Simulation summary

TASK run on interstitial H near the interface of nitrided SiO2 on Si(110), on the a-SiO2 side, 5.1 Å from interface 2, bonds: 1 O at charge +1, 1 Si at charge -1 (remark: one site in one model; shallow levels aren't counted; its depth differs with its charge) finished: stable defect charge at E_F − E_V = 0, with E_V that of Si = 1 e, defect charge state with the Fermi level at the Si conduction band edge = -1 e
r2SCAN+rVV10 with HSE06 band edges run on rhombohedral Bi2Se3 (space group R-3m), Ni on Bi's site (remark: a further charge may be stable; this method missed its lab check) finished: highest thermodynamically stable charge state = 0.00 e, lower limit of the stable charge states = -1 e
ωB97M-V/SMD//B3LYP-D4 with no outer waters run on [Ba(C6H5O7)(OH)(H2O)6]²⁻ in aqueous solution, distorted bicapped square antiprismatic, singlet, ligand bound by 1 alcohol OH and 2 carboxyl O, protonated at coordinated alcohol O; ligand, in any protonation state: citrate finished: E_HOMO = -9.369 eV, lowest virtual orbital energy ε_L (possibly a diffuse state) = 0.457 eV, ΔE_solv (continuum model) = -841.6 kJ/mol, electric dipole moment with respect to the center of mass = 30.64 D
rev-vdW-DF2//r2SCAN+rVV10 run on fluorinated (-111) facet of m-ZrO2 carrying 18.0 F per square nanometre, reaction Zr(NH2)3* + F* → Zr vacancy + ZrF(NH2)3(g) at a top Zr atom (originally bonded to 6 F; already out on the surface, 6.4 Å from its lattice site), restructured surface, 1.33 nm² supercell (remark: not checked against measurements; includes a rearrangement of the surface; the surface has many rebuilt forms, and lower ones may exist; the surface is metastable, as it has a lower form) finished: desorption energy of the etching product = 3.52 eV
LAK on r2SCAN geometries run on amorphous mixed oxide of indium, gallium and zinc in the atomic proportions 2:1:3, O atom (bonded to 1 Ga and 3 Zn; 3.51 Å from the defect) at interstitial H (charge -1; as H on metal; nearest metals Zn at 1.5 Å, Zn at 1.8 Å, Zn at 1.9 Å, Zn at 2.9 Å and Zn at 3.4 Å) (remark: such values missed their lab check; a learned potential made the glass; usually not the lowest form at this charge; includes a lasting rearrangement of the glass) finished: ¹⁷O quadrupolar coupling constant C_Q = -2.52 MHz
r2SCAN+rVV10//rev-vdW-DF2 run on Co/Si-terminated CoSi(100) precovered with 1.9 (EtCp) per nm², with SiH2CH3 adsorbed, slab cell with a surface area of 1.56 nm² (remark: the same calculation in rev-vdW-DF2 missed its lab check on clean surfaces; the slab's lower magnetic state isn't used) finished: ΔE_f (vs. CH4(g), SiH4(g), H2(g)) = -1.15 eV
HISS + transition-state theory with a kT/h prefactor run on O vacancy near the HfO2/SiO2/Si0.75Ge0.25(001) interface (Si0.75Ge0.25 strained to Si), 0.7 Å into the amorphous SiO2 from interface 1, the upper (001) face of Si0.75Ge0.25 against SiO2, total charge 0, reaction: Si-Si + HF → Si-F + H-Si (remark: one path at one site in one model; not checked against measurements) finished: base-10 logarithm of the zero-point-corrected forward rate in s⁻¹ at 125 °C = -2.0, base-10 logarithm of the zero-point-corrected forward rate in s⁻¹ at 400 °C = 4.3
HSE06-D3(BJ) run on α-cristobalite SiO2(101) with 4.9 single silanols per nm², band of the Hf-Cl stretch of Cl bonded to Hf (2 modes per cell) at the reacting site after the step O-HfCl3* + H2O2 → O-HfCl2(OOH)* + HCl (earlier: HfCl4 binds at O-H and loses Cl as HCl), 1.6 nm² cell (remark: the product may have lower forms) finished: average length of the stretching bonds = 2.363 Å
r2SCAN+rVV10 run on Ba,Mo co-doped antipolar orthorhombic Pbca HfO2 with 3.12% Ba and 3.12% Mo on the cation sites, cell and ions relaxed to zero stress, single Hf30BaMoO64 SQS cell finished: ECN of O = 3.3, average length of bonds to O = 2.124 Å
HSE06 on r2SCAN geometries run on amorphous Ga-Zn oxide (Ga:Zn = 1:1), Ga atom (bonded to 4 O; 3.45 Å from the defect) at an O vacancy holding one H (charge +1; as H on metal; the missing O was bonded to 1 Ga and 2 Zn; nearest metals Zn at 1.6 Å, Zn at 1.9 Å, Ga at 2.8 Å, Ga at 3.2 Å and Ga at 3.4 Å) (remark: such values missed their lab check; a learned potential made the glass; includes a lasting rearrangement of the glass) finished: ⁷¹Ga quadrupolar coupling constant C_Q = 19.9 MHz
HSE06 on r2SCAN+rVV10 geometries run on a bilayer of H-MoSTe (S-Mo-Te from the bottom) on H-MoSTe (Te-Mo-S from the bottom) in AbA BcB stacking, sites lettered from the bottom, anions in capitals (remark: not checked against measurements) finished: calculated bandgap = 0.71 eV
DD-r2SCAN run on hafnium oxide (space group Pca2_1), V_O-La_Hf associate, lowest-energy configuration for each charge state (remark: not checked against measurements) finished: minimum principal component of the elastic dipole tensor, charge state -1, Fermi level at the valence band maximum (positive for expansion) = 10.3 eV, elastic dipole tensor, middle principal component, q = -1, E_F at VBM, positive if the defect expands the lattice = 16.0 eV, largest principal value of the elastic dipole tensor in charge state -1 with the Fermi level at the VBM (positive for lattice expansion) = 18.3 eV
HSE run on interstitial O near the interface of amorphous HfO2 on amorphous Al2O3, 1.9 Å into the amorphous Al2O3 from interface 1, bonded to 1 Al + 2 Hf at charge +2, bonded to 2 Al + 1 Hf at charge -2 (remark: one site in one model; a metastable level; the defect moves or rebonds away from this site; not converged with the cell's size; its depth differs with its charge; this method missed its lab check; includes rebonding) finished: vertical transition level relative to the a-HfO2 valence band maximum, q = -1 → -2 = 4.00 eV, E_relax after vertical transition (-1 → -2) = 2.11 eV, vertical transition level relative to the a-HfO2 valence band maximum, q = -2 → -1 = 0.19 eV, E_relax after vertical transition (-2 → -1) = 1.70 eV, mass-weighted distortion ΔQ (-1/-2) = 6.8 amu^½ Å
harmonic transition-state theory on RPBE//rev-vdW-DF2 run on SiHOC(CH3)(CHC(CH3)(O))* → SiOC(CH3)(CHC(CH3)(O))* + H* on Ru(10-11) (remark: the saddle is mainly another motion than the bond's breaking) finished: base-10 logarithm of the forward reaction rate constant in s⁻¹ at 200 °C = 12.7, base-10 logarithm of the forward reaction rate constant in s⁻¹ at 300 °C = 12.7, base-10 logarithm of the forward reaction rate constant in s⁻¹ at 400 °C = 12.8, log10 k_b (s⁻¹ per site, unit coverages) at 300 °C = 7.8
r2SCAN on HSE06 geometries run on diamond-cubic Ge (space group Fd-3m), vacancy of Ge next to interstitial H, at the measured lattice, charge 0, spin 1/2, about Cs symmetry, nucleus: Ge with 4 Ge at 2.44 to 2.49 Å, 5.89 Å from the atom with the most spin, mean of 2 alike (remark: probably depends on the cell's size; sensitive to the k-mesh) finished: spin-up minus spin-down electron count in the atom's Voronoi cell = 0.034 electrons
r2SCAN+rVV10 on rescaled r2SCAN geometries run on tantalum nitride (space group P-6m2), interstitial Ar diffusion, at the energy minimum Ar displaces one N atom and sits on its lattice site (remark: not checked against measurements; the small cell strains the interstitial, raising its energy; a lower, broken-up form of the interstitial isn't counted; the small cell strains the saddle, raising its energy; a lower path may have been missed; reaching this path from the most stable site may cost more) finished: [001] migration barrier ΔE_mig without zero-point vibrational energy (ZPVE) = 2.68 eV, migration energy E_m along [001] including r2SCAN ZPE = 2.67 eV
r2SCAN on r2SCAN+rVV10 geometries run on pristine (010) facet of Pnma NiSi (smallest lattice constant b), C atom (bonded to O and Cr; one of 5 alike) of intact adsorbed Cr(CO)6, 0.89 nm⁻² coverage (remark: the thin slab distorts; the surface is metastable, as it has a lower form; at best metastable, as a reacted form is lower; a charge-transfer final state, so the main line may lie higher) finished: final-state partial charge on C from Bader analysis, including the charge of the core hole = 0.28 e, Bader electrons gained by the adsorbate upon core-hole creation (overestimates the charge transfer) = 0.81
binary-encounter-Bethe (BEB) theory on G0W0 levels//ωB97X-D3(BJ) run on gaseous SiMe2(NHtBu), name: (tert-butylamido)dimethylsilicon (remark: not checked against measurements) finished: total electron ionization cross section at 8 eV = 0.218 Å², total electron ionization cross section at 10 eV = 0.678 Å², total electron ionization cross section at 12 eV = 1.43 Å², total electron ionization cross section at 15 eV = 3.85 Å², total electron ionization cross section at 20 eV = 9.55 Å², total electron ionization cross section at 30 eV = 17.5 Å²
r2SCAN+rVV10 run on tetragonal (P42/nmc) phase of HfO2 with cation-site Y on 6.25% of cation sites and anion-site H on 3.12% of anion sites, cell and ions relaxed to zero stress, single Hf30Y2O62H2 SQS cell finished: ECN of H = 2.7, average length of bonds to H = 2.103 Å
transition-state theory with Eckart tunneling on PW6B95-D3(BJ)//ωB97X-D3(BJ) run on gas-phase protolysis Rh(MeCp)(chd) + HBr → Rh(chd)Br + MeCpH, MeCpH: 1-methylcyclopentadiene, chd: 1,3-cyclohexadiene (remark: the same calculation in ωB97M-V missed its lab check on rates; a lower saddle may exist) finished: log10(k_∞/cm³ molecule⁻¹ s⁻¹) at 100 °C = -22.6, log10(k_∞/cm³ molecule⁻¹ s⁻¹) at 200 °C = -20.7, log10(k_∞/cm³ molecule⁻¹ s⁻¹) at 300 °C = -19.5, log10(k_∞/cm³ molecule⁻¹ s⁻¹) at 400 °C = -18.7
r²SCAN run on amorphous In2O3 with one added Ni atom, +2 charge state, Fermi level at the middle of the gap, averaged over supercells using the most stable site in each (remark: not checked against measurements; a learned potential made the glass; charge or spin leaves the guest in some cells; an electronic state is unsure) finished: solution energy referenced to bulk Ni = -1.86 eV, dissolution energy with respect to a free Ni atom = -6.45 eV
GGA-PBEsol run on H at the Σ11 (113)[1-10] symmetric tilt grain boundary of fcc Ag, one segregated atom for every 0.70 nm² of boundary (remark: the same calculation in r2SCAN missed its lab check) finished: lowest segregation energy, referenced to an interstitial site in bulk Ag (negative values favour segregation) = -0.09 eV
HSE run on rutile SnO2 (space group P42/mnm), Mo on Sn's site, charge 0, spin 1, about C2h symmetry, nucleus: Sn with 6 O at 2.06 to 2.09 Å, 3.72 Å from the atom with the most spin, mean of 4 alike finished: spin-up minus spin-down electron count in the atom's Voronoi cell = 0.005 electrons, atomic s spin population ρ_s (PAW sphere) = 0.004 electrons, p-orbital spin population in the atom's PAW sphere = 0.003 electrons, d-orbital spin population in the atom's PAW sphere = 0.001 electrons
r²SCAN run on Mg-doped m-HfO2 (P21/c), 6.25 cat% Mg, with 3.12% compensating O vacancies, epitaxially strained to the (111) plane of the polar phase at -2% biaxial strain, in its own lowest-energy orientation, single Hf30Mg2O62 SQS (remark: not checked against measurements; the monoclinic phase is strongly distorted) finished: calculated bandgap (counting any defect levels) = 4.51 eV